Simulation summary

According to DFT-PBEsol, neutral H at an interstitial site (H_i) in Ti2RuAl3 intermetallic in P63/mmc (36-atom supercell, referenced to the pure elements) has a defect formation energy of -0.32 eV.
At the DFT (LDA) level, a neutral Zn monovacancy (V_Zn) (next to 3 S and 1 Se) in Zn5S2SeTe2 in R3m (40-atom supercell, referenced to the pure elements) shows a defect formation energy of 2.87 eV.
At the WC level, a neutral Sr monovacancy (V_Sr) in NaSrBO3 (sodium strontium orthoborate) in P21/c (48-atom supercell, referenced to the pure elements) (remark: doubtful: it includes the strain energy of another functional's geometry) shows a defect formation energy of 8.61 eV.
At the DFT-PBEsol level, a neutral Yb-on-Bi antisite in YbPdBi in F-43m (24-atom cell, from the pure elements) shows a defect formation energy of 1.13 eV.
According to DFT-HSE06, neutral H at an interstitial site (H_i) in HfPdCu intermetallic in P4/nmm (24-atom supercell, referenced to the pure elements) (remark: doubtful: it includes the strain energy of another functional's geometry) has a defect formation energy of 0.23 eV.
According to DFT-PBEsol, a neutral Se-on-S antisite (site 2 of 5) in Pb5Sn2S5Se2 in Cm (42-atom cell, from the pure elements) has a defect formation energy of 0.09 eV.
At the DFT-r2SCAN level, a neutral In vacancy (site 4 of 4) in In7NP6 in Imm2 (28-atom cell, from the pure elements) shows a defect formation energy of 4.24 eV.
According to SevenNet-0 (machine-learned potential), a neutral Pd monovacancy (V_Pd) (next to 4 Cu, 4 Pd and 4 Sn) in Pd4Cu3Sn2 intermetallic in C2/m (36-atom supercell, referenced to the pure elements) has a defect formation energy of 0.86 eV.
According to TM, a neutral H monovacancy (V_H) in Na2HOBr in P21/m (30-atom supercell, referenced to the pure elements) (remark: doubtful: it includes the strain energy of another functional's geometry) has a defect formation energy of 2.64 eV.
At the DFT-HSE06 level, a neutral Se monovacancy (V_Se) (site 2 of 3) in ordered BaSe1.5S0.5 in P1 (36-atom supercell, referenced to the pure elements) (remark: doubtful: it includes the strain energy of another functional's geometry) shows a defect formation energy of 0.81 eV.
According to DFT-HSE06, a neutral Y-on-Ga antisite in YAu2Ga2 in I4/mmm (25-atom cell, from the pure elements) (remark: doubtful: it includes the strain energy of another functional's geometry) has a defect formation energy of 0.22 eV.
According to DFT-r2SCAN, a neutral Ag vacancy (next to 4 Ag, 4 Al and 4 Cu) in Ag4CuAl3 in P2/m (32-atom cell, from the pure elements) has a defect formation energy of 0.79 eV.
According to PET-OMat-S (machine-learned potential), a neutral S vacancy (site 2 of 5) in Ga8Se3S5 in P1 (32-atom cell, from the pure elements) (remark: doubtful: it includes the strain energy of another functional's geometry) has a defect formation energy of 2.73 eV.
At the DFT-PBEsol level, a neutral Ag-on-Cu antisite (site 3 of 3) in AgCu7 in Cmmm (32-atom cell, Cu-rich) shows a defect formation energy of -0.03 eV.
At the MACE-MPA-0 (machine-learned potential) level, a neutral C monovacancy (V_C) (site 2 of 2) in Nb2CN in P-6m2 (48-atom supercell, referenced to the pure elements) shows a defect formation energy of 0.90 eV.
According to DFT-PBEsol, a neutral I vacancy (next to 3 Ge) in a sheet of SrGe2I6 (27-atom cell, from the pure elements) has a defect formation energy of 2.59 eV.
At the DFT-r2SCAN level, neutral W on the Mo site (W_Mo) (site 4 of 4) in TaW5Mo3 intermetallic in P-1 (36-atom supercell, referenced to the pure elements) shows a defect formation energy of 0.04 eV.
At the DFT-PBEsol level, neutral Ag on the Mn site (Ag_Mn) in MnPt2Ag intermetallic in P4/mmm (32-atom supercell, referenced to the pure elements) shows a defect formation energy of 1.36 eV.
At the DFT-PBEsol level, a neutral Ge monovacancy (V_Ge) in AgCuHgGeSe4 in I-4 (32-atom supercell, referenced to the pure elements) shows a defect formation energy of 2.47 eV.
According to rSCAN, a neutral Sb monovacancy (V_Sb) (site 1 of 2) in ordered AlP0.625Sb0.375 in Amm2 (32-atom supercell, referenced to the pure elements) (remark: doubtful: it includes the strain energy of another functional's geometry) has a defect formation energy of 3.21 eV.
At the r²SCAN+D3(BJ)-ATM level, a neutral In monovacancy (V_In) (site 5 of 5) in Sr3ScIn12 intermetallic in P4/mmm (32-atom supercell, referenced to the pure elements) shows a defect formation energy of 0.93 eV.
At the rVV10 level, a neutral Al monovacancy (V_Al) in Sr3AlO4H in I4/mcm (36-atom supercell, referenced to the pure elements) (remark: doubtful: it includes the strain energy of another functional's geometry) shows a defect formation energy of 11.30 eV.
At the PET-OMAD-S (machine-learned potential) level, a neutral Zn vacancy in a sheet of SnZnSeTe (36-atom cell, from the pure elements) shows a defect formation energy of 1.23 eV.
According to OFR2, a neutral O monovacancy (V_O) (3-fold site) in La2ScPdO6 (lanthanum scandium palladium oxide) in C2/m (30-atom supercell, referenced to the pure elements) (remark: doubtful: it includes the strain energy of another functional's geometry) has a defect formation energy of 2.48 eV.